First-principles data

Task: estimate the RPBE result for tetragonal PrFe2Si2 (space group I4/mmm) (compare: elements) (remark: 4f moments left out).
Answer: RPBE max. site moment 0.00 Bohr magnetons